Crystal; Case; Method; Remark; Result
otherwise H-covered Si(001)-2×1 with rebonded SB steps; reaction CH3* + H* → CH4(g) (recombinative desorption) at two neighbouring rebonded atoms at a step's foot (Si-CH3 and Si-H), 4.73 nm² cell; transition-state theory on HSE06-D3(BJ)//r2SCAN+rVV10 with a ωB97M-V cluster correction; "r2SCAN+rVV10 missed its lab check on barriers; a state with two lone dangling bonds may have a lower, spin-polarized form"; "log10 of the rate constant of crossing the barrier in s⁻¹ (400 °C) -11.4; log10 of the rate constant of crossing the barrier in s⁻¹ (600 °C) -5.7; log10 of the rate constant of crossing the barrier in s⁻¹ (800 °C) -2.2; log10 of the rate constant of crossing the barrier in s⁻¹ (1000 °C) 0.3"
otherwise H-covered Si(001)-2×1, with its top two layers of Ge; reaction Cl* + H* → HCl(g) (recombinative desorption) at the two atoms of one dimer (Ge-Cl and Ge-H), 2.36 nm² cell; transition-state theory on r2SCAN+rVV10; "this method missed its lab check on barriers; the products lie above the transition state"; "log10 of the rate constant of crossing the barrier in s⁻¹ (400 °C) -0.1; log10 of the rate constant of crossing the barrier in s⁻¹ (600 °C) 2.9; log10 of the rate constant of crossing the barrier in s⁻¹ (800 °C) 4.9; log10 of the rate constant of crossing the barrier in s⁻¹ (1000 °C) 6.2"
noncrystalline SiO2 surface with 4.1 OH per 100 Å²; "etch step (*O)2SiCl2 + HCl(g) + H2O(g) → (*O)SiCl3 + *OH + H2O(g) (HCl breaking the Si-O back bond, with H2O as the proton's relay; once the site has reacted with 1 HCl), Si site with initial bond lengths Si-O 1.60, 1.61 Å and Si-Cl 2.02, 2.04 Å, breaking the 1.61 Å bond, 1.45 nm² cell"; transition-state theory on HSE06-D3(BJ)//r2SCAN+rVV10 with a CCSD(T) cluster correction; "r2SCAN+rVV10 missed its lab check on barriers; one patch of a glass that a learned potential made; one site of one small amorphous model; the products lie above the transition state; the surface is metastable, as it has a lower form"; "log10 of the rate constant of crossing the barrier in s⁻¹ (from the adsorbed state, 25 °C) -7.6; log10 of the rate constant of crossing the barrier in s⁻¹ (from the adsorbed state, 250 °C) 0.7; log10 of the rate constant of crossing the barrier in s⁻¹ (from the adsorbed state, 600 °C) 5.0"